Simulation summary

compound & symmetry & method & Debye temperature (elastic) [K] & observed \\
\hline
MoRh₂Al & P4/mmm & r²SCAN & 525.5 & - \\
NaMg₄Sb₃ & R3̄m & GGA-PBEsol & 252.7 & - \\
VCr₂ & I4/mmm & r²SCAN & 558.7 & - \\
MnRuNiAl & F4̄3m & r²SCAN & 515.9 & - \\
LiHg₂GaTe₄ & I4̄2m & GGA-PBEsol & 150.7 & - \\
V₂CSn & R3̄m & GGA-PBEsol & 364.6 & - \\
CSi₅ & Imm2 & PET-OMAD-S (machine-learned potential) & 665.9 & - \\
ordered BaSn₀.₇₅Ge₀.₂₅O₃ & P1 & MACE-MPA-0 (machine-learned potential) & 280.9 & - \\
ZnSnCl6 & R-3 & GGA-PBEsol & 260.6 & - \\
AgCuGa & P6̄m2 & HSE & 270.5 & - \\
ordered BeGeP₁.₅Sb₀.₅ & C2 & GGA-PBEsol & 455.6 & - \\
CuAlGaO4 & Imma & MACE-MPA-0 (machine-learned potential) & 522.5 & - \\
Sr₃WO₆ & C2/m & PET-OMat-S (machine-learned potential) & 338.6 & - \\
Al₃N₂P & P3m1 & BEEF-vdW & 680.0 & - \\
CdIn₂SiO₆ & R3̄ & GGA-PBEsol & 477.2 & - \\
ordered In₀.₅Ga₁.₅Sb & P3̄m1 & SevenNet-l3i5 (machine-learned potential) & 70.65 & - \\
Pd2GeSb & Pmc21 & GGA-PBEsol & 234.3 & - \\
HfLiNi & I4mm & GGA-PBEsol & 275.4 & - \\
Li₂PbGeTe₃Se & Cm & MACE-MPA-0 (machine-learned potential) & 131.2 & - \\
ordered Ta₀.₇₅Nb₀.₂₅ & Fm3̄m & GGA-PBEsol & 263.6 & Ta0.75Nb0.25 (alloy, Im-3m): Debye temperature 260 K \\
Ru₃ZnAl₄ & Pmmm & GGA-PBEsol & 455.1 & - \\
In₂Al₂NSb₃ & Pmm2 & PET-OMat-S (machine-learned potential) & 206.6 & - \\
SrAg₂Zn & R3̄m & GGA-PBEsol & 208.2 & - \\
LiAgGa₂Se₄ & I4̄ & GGA-PBEsol & 220.7 & - \\
MnFePdGa & F4̄3m & GGA-PBEsol & 402.1 & - \\
RbTlSn₂Cl₆ & R3 & GGA-PBEsol & 89.04 & - \\
Rh₂CdCu₃ & Cmmm & GGA-PBEsol & 339.9 & - \\
MgGa₂GeN₄ & I4̄2m & GGA-PBEsol & 619.5 & - \\
CaAgI₅Br & P1 & GGA-PBEsol & 110.5 & - \\
MgScSi₂ & P4/mmm & HSE & 450.0 & - \\
Li4HgN2 & R-3m & GGA-PBEsol & 423.1 & - \\
ordered Mg₀.₅Zn₀.₂₅Cd₀.₂₅Te & I4̄ & GGA-PBEsol & 182.7 & - \\